Crystal & Space group & Theory & Remark & ΔE_mix vs. P4/mmm InHF₂ and P4/mmm InHCl₂ [meV per atom] \\
\hline
InHClF & Pmmm, #47 & LAK & doubtful: it includes the strain energy of another functional's geometry & -5.857 \\